Computed values

formula & case & theory & remark & result \\
\hline
amorphous Al2O3 with 7.2 OH per nm² & H2 adsorbed on a full inhibitor layer of iodoethane (bound by EtI + H* → C2H5* + HI; 4.5 per nm²), 1.11 nm² cell & transition-state theory on HSE06-D3(BJ)//r²SCAN+rVV10 & r2SCAN+rVV10 missed its lab check on layers' densities and losses; one patch of a glass that a learned potential made; the slab has a lower form & activation energy of non-dissociative desorption at 250 °C (Arrhenius) 0.04 eV; log10 of the rate constant for non-dissociative desorption in s⁻¹ at 150 °C 12.6; log10 of the rate constant for non-dissociative desorption in s⁻¹ at 250 °C 12.8; log10 of the rate constant for non-dissociative desorption in s⁻¹ at 350 °C 12.8; log10 of the rate constant for non-dissociative desorption in s⁻¹ at 450 °C 12.8 \\
amorphous Si$_3$N$_4$ film surface with NH$_2$ and NH site densities of 4.3 and 4.3 nm⁻², respectively & butyl(dimethylamino)dimethylsilane adsorbed, 2.33 nm² surface unit cell & transition-state theory on r²SCAN+rVV10 & not checked against measurements; one patch of a glass that a learned potential made; the slab has a lower form & activation energy of non-dissociative desorption at 250 °C (Arrhenius) 0.75 eV; log10 of the attempt frequency for molecular desorption in s⁻¹ at 250 °C 19.2; log10 of the rate constant for non-dissociative desorption in s⁻¹ at 150 °C 10.2; log10 of the rate constant for non-dissociative desorption in s⁻¹ at 250 °C 12.0; log10 of the rate constant for non-dissociative desorption in s⁻¹ at 350 °C 13.1 \\
a-WO$_3$ with 4.1 OH/nm² (W native oxide model) & MoF6 adsorbed, 1.46 nm² surface unit cell & transition-state theory on ωB97M-V//r²SCAN+rVV10 & not checked against measurements; one patch of a glass that a learned potential made & activation energy of non-dissociative desorption at 250 °C (Arrhenius) 0.39 eV; log10 of the rate constant for non-dissociative desorption in s⁻¹ at 150 °C 10.6; log10 of the rate constant for non-dissociative desorption in s⁻¹ at 250 °C 11.5; log10 of the rate constant for non-dissociative desorption in s⁻¹ at 350 °C 12.1; log10 of the rate constant for non-dissociative desorption in s⁻¹ at 450 °C 12.5 \\
bare tungsten(110) & (cyclopentadienyl)trimethoxohafnium adsorbed on a full inhibitor layer of acetylacetone (enol) (bound by Hacac → C5H7O2* + ½ H2; 2.7 per nm²), 1.48 nm² surface unit cell & transition-state theory on r²SCAN+rVV10 & not checked against measurements; with estimated vibrations & activation energy of non-dissociative desorption at 250 °C (Arrhenius) 0.55 eV; log10 of the attempt frequency for molecular desorption in s⁻¹ at 250 °C 18.3; log10 of the rate constant for non-dissociative desorption in s⁻¹ at 150 °C 11.7; log10 of the rate constant for non-dissociative desorption in s⁻¹ at 250 °C 13.0 \\
SiOCH model surface of methylated a-SiO$_2$ (2.8 Si-CH$_3$/nm², 1.4 OH/nm²) & SiCl4 adsorbed, 1.45 nm² surface unit cell & transition-state theory on ωB97M-V//r²SCAN+rVV10 & not checked against measurements; one patch of a glass that a learned potential made; the slab may have a lower form & activation energy of non-dissociative desorption at 250 °C (Arrhenius) 0.39 eV; log10 of the rate constant for non-dissociative desorption in s⁻¹ at 150 °C 11.0; log10 of the rate constant for non-dissociative desorption in s⁻¹ at 250 °C 11.9; log10 of the rate constant for non-dissociative desorption in s⁻¹ at 350 °C 12.5; log10 of the rate constant for non-dissociative desorption in s⁻¹ at 450 °C 12.9 \\
amorphous HfO$_2$ with 6.7 OH/nm² & (cyclopentadienyl)tris(dimethylamido)hafnium adsorbed on a full inhibitor layer of aniline (bound by aniline + OH* → C6H6N* + H2O; 4.2 per nm²), less one molecule per cell,, 1.19 nm² surface unit cell & transition-state theory on r²SCAN+rVV10 & not checked against measurements; one patch of a glass that a learned potential made; with estimated vibrations & activation energy of non-dissociative desorption at 250 °C (Arrhenius) 0.70 eV; log10 of the attempt frequency for molecular desorption in s⁻¹ at 250 °C 19.1; log10 of the rate constant for non-dissociative desorption in s⁻¹ at 150 °C 10.8; log10 of the rate constant for non-dissociative desorption in s⁻¹ at 250 °C 12.4 \\
clean C54-TiSi$_2$(001) & MoO2Cl2 adsorbed on a full inhibitor layer of acetic acid (bound by AcOH → C2H3O2* + H*; 3.2 per nm²), less one molecule per cell,, 1.57 nm² surface unit cell & transition-state theory on rev-vdW-DF2//r²SCAN+rVV10 & not checked against measurements; its electronic state is in doubt; the slab has a lower form; with estimated vibrations & activation energy of non-dissociative desorption at 400 °C (Arrhenius) 2.60 eV; log10 of the rate constant for non-dissociative desorption in s⁻¹ at 250 °C -7.2; log10 of the rate constant for non-dissociative desorption in s⁻¹ at 400 °C -1.6; log10 of the rate constant for non-dissociative desorption in s⁻¹ at 550 °C 1.9 \\
bare TiN(100) & bis(ethylbenzene)molybdenum adsorbed on a full inhibitor layer of aniline (bound by aniline → C6H6N* + ½ H2; 4.5 per nm²), less one molecule per cell,, 1.78 nm² cell & transition-state theory on r²SCAN+rVV10 & not checked against measurements; a structure isn't fully relaxed; with estimated vibrations & activation energy of non-dissociative desorption at 250 °C (Arrhenius) 0.70 eV; log10 of the attempt frequency for molecular desorption in s⁻¹ at 250 °C 18.4; log10 of the rate constant for non-dissociative desorption in s⁻¹ at 150 °C 10.1; log10 of the rate constant for non-dissociative desorption in s⁻¹ at 250 °C 11.7; log10 of the rate constant for non-dissociative desorption in s⁻¹ at 350 °C 12.8 \\
molybdenum (110) surface with an ordered (2×1) oxygen adlayer in three-fold hollows at half-monolayer coverage & RuO4 adsorbed, 1.12 nm² surface unit cell & transition-state theory on optB88-vdW//r²SCAN+rVV10 & not checked against measurements; includes a rearrangement of the surface; the adsorbed molecule has a nearly broken bond & activation energy of non-dissociative desorption at 250 °C (Arrhenius) 6.33 eV; log10 of the rate constant for non-dissociative desorption in s⁻¹ at 150 °C -57.7; log10 of the rate constant for non-dissociative desorption in s⁻¹ at 250 °C -43.3; log10 of the rate constant for non-dissociative desorption in s⁻¹ at 350 °C -33.5; log10 of the rate constant for non-dissociative desorption in s⁻¹ at 450 °C -26.5 \\
bare copper(111) & bis(cyclopentadienyl)cobalt adsorbed on a full inhibitor layer of acetylacetone (enol) (bound by Hacac → C5H7O2* + ½ H2; 2.7 per nm²), less one molecule per cell,, 1.48 nm² surface unit cell & transition-state theory on r²SCAN+rVV10 & not checked against measurements; with estimated vibrations & activation energy of non-dissociative desorption at 250 °C (Arrhenius) 0.95 eV; log10 of the attempt frequency for molecular desorption in s⁻¹ at 250 °C 16.5; log10 of the rate constant for non-dissociative desorption in s⁻¹ at 150 °C 5.2; log10 of the rate constant for non-dissociative desorption in s⁻¹ at 250 °C 7.4; log10 of the rate constant for non-dissociative desorption in s⁻¹ at 350 °C 8.8 \\
amorphous TiO$_2$ with 4.1 OH/nm² & bis(ethylcyclopentadienyl)ruthenium adsorbed on a full inhibitor layer of ethanol (bound by EtOH + OH* → C2H5O* + H2O; 4.1 per nm²), less one molecule per cell,, 1.46 nm² surface unit cell & transition-state theory on r²SCAN+rVV10 & not checked against measurements; one patch of a glass that a learned potential made; with estimated vibrations & activation energy of non-dissociative desorption at 250 °C (Arrhenius) 0.68 eV; log10 of the attempt frequency for molecular desorption in s⁻¹ at 250 °C 18.2; log10 of the rate constant for non-dissociative desorption in s⁻¹ at 150 °C 10.1; log10 of the rate constant for non-dissociative desorption in s⁻¹ at 250 °C 11.7; log10 of the rate constant for non-dissociative desorption in s⁻¹ at 350 °C 12.7 \\
bare ruthenium(0001) & (2,4-dimethylpentadienyl)(ethylcyclopentadienyl)ruthenium adsorbed on a full inhibitor layer of acetylacetone (enol) (bound by Hacac → C5H7O2* + ½ H2; 2.5 per nm²), 1.57 nm² surface unit cell & transition-state theory on rev-vdW-DF2//r²SCAN+rVV10 & not checked against measurements; with estimated vibrations & activation energy of non-dissociative desorption at 250 °C (Arrhenius) 0.74 eV; log10 of the rate constant for non-dissociative desorption in s⁻¹ at 150 °C 10.0; log10 of the rate constant for non-dissociative desorption in s⁻¹ at 250 °C 11.7; log10 of the rate constant for non-dissociative desorption in s⁻¹ at 350 °C 12.9 \\